Q: What does HSE06 give for an O atom (bonded to 2 Si at 1.60 to 1.62 Å with an angle of 159°; 2.1 Å from the defect's centre; 2.5 Å into the amorphous SiO2 from the interface) at an O vacancy (charge 0; 0.4 Å into the amorphous SiO2 from the interface) in a stack of a-SiO2/a-InGaZnO4 stack (model 2) (remark: one small model of the interface; includes a wider rearrangement of the stack)?
A: The IAO partial charge on O in the ground state is -0.91 e.

Task: estimate the HSE06 result for an O atom (bonded to 1 Si at 1.64 Å and 2 Hf at 2.09 to 2.31 Å; 1.0 Å into the amorphous HfSiO4 from the interface) in a stack of Si(001)–HfSiO4 interface (remark: one small model of the interface).
Answer: IAO partial charge on O in the ground state -0.84 e

Q: What does HSE06 give for an O atom (bonded to 2 Al at 1.87 to 1.93 Å, 1 Zr at 2.20 Å and 1 Hf at 2.22 Å; 0.4 Å into the orthorhombic Hf0.5Zr0.5O2 from the interface) in a stack of o-Hf0.5Zr0.5O2(100)/a-Al2O3 heterostructure (remark: one small model of the interface; the alloy is an ordered stand-in)?
A: The IAO partial charge on O in the ground state is -0.84 e.

Task: estimate the HSE06 result for an O atom (bonded to 2 Hf at 2.03 to 2.17 Å and 1 Zr at 2.16 Å; 5.7 Å into the orthorhombic Hf0.5Zr0.5O2 from the interface) in a stack of o-Hf0.5Zr0.5O2(100)/a-SiO2 heterostructure (remark: one small model of the interface; the alloy is an ordered stand-in).
Answer: IAO partial charge on O in the ground state -0.80 e

Task: estimate the HSE06 result for an O atom (bonded to 2 Si at 1.63 Å with an angle of 127°; 2.7 Å from the defect's centre; 2.9 Å into the amorphous SiO2 from the interface) at a Si dangling bond (backed by three Si, a model of the Pb1 centre) with added OH (charge 0; 0.5 Å into the amorphous SiO2 from the interface) in a stack of Si(001)–SiO2 interface (remark: one small model of the interface).
Answer: IAO partial charge on O in the ground state -0.92 e

Task: estimate the HSE06 result for an O atom (bonded to 1 H at 0.96 Å, 1 Si at 1.71 Å and 1 Hf at 2.24 Å; bonded to the added H; 1.8 Å into the amorphous SiO2 from the interface) at interstitial H (charge +1; 2.3 Å into the amorphous SiO2 from the interface) in a stack of amorphous HfO2 on amorphous SiO2 (remark: one small model of the interface; includes a wider rearrangement of the stack; atoms move off their sites).
Answer: IAO partial charge on O in the ground state -0.78 e

Q: What does HSE06 give for an O atom (bonded to 2 Ge at 1.75 to 1.76 Å with an angle of 131°; 5.4 Å into the amorphous GeO2 from the interface) in a stack of nitrided GeO2/Ge(001) (remark: one small model of the interface)?
A: The IAO partial charge on O in the ground state is -0.83 e.

Q: What does HSE06 give for an O atom (bonded to 3 In at 2.03 to 2.10 Å; 1.6 Å into the amorphous In2O3 from the interface) in a stack of amorphous HfO2 on an amorphous In2O3 substrate (remark: one small model of the interface)?
A: The IAO partial charge on O in the ground state is -0.84 e.

Q: What does HSE06 give for an O atom (bonded to 3 Hf at 1.97 to 2.26 Å; 5.7 Å into the amorphous HfO2 from the interface) in a stack of amorphous HfO2 on an amorphous InGaZnO4 substrate (remark: one small model of the interface)?
A: The IAO partial charge on O in the ground state is -0.77 e.

Q: What does HSE06 give for an O atom (bonded to 2 Hf at 1.92 to 2.01 Å with an angle of 138°; 2.6 Å into the amorphous HfO2 from the interface) in a stack of HfO2 on In-terminated InAs(001) (remark: one small model of the interface)?
A: The IAO partial charge on O in the ground state is -0.74 e.

Task: estimate the HSE06 result for an O atom (bonded to 1 H at 1.00 Å and 3 Hf at 2.14 to 2.34 Å; bonded to the added H; 4.2 Å into the amorphous HfO2 from the interface) at interstitial H (charge +1; 4.7 Å into the amorphous HfO2 from the interface) in a stack of amorphous HfO2 on an amorphous Al2O3 substrate (remark: one small model of the interface).
Answer: IAO partial charge on O in the ground state -0.76 e

Task: estimate the HSE06 result for an O atom (bonded to 3 Al at 1.77 to 1.90 Å; 1.6 Å into the amorphous Al2O3 from the interface) in a stack of Al2O3 on As-terminated In0.5Ga0.5As(001) (remark: one small model of the interface; the alloy is an ordered stand-in).
Answer: IAO partial charge on O in the ground state -0.89 e